1. bulk MgO (Fm-3m), etch reaction MgO(s) + 2 HCl(g) + PEt3(g) → MgCl2(PEt3)(g) + H2O(g): rev-vdW-DF2//r2SCAN+rVV10 (remark: only r2SCAN+rVV10 has a lab check's verdict) overall reaction energy per atom removed 0.13 eV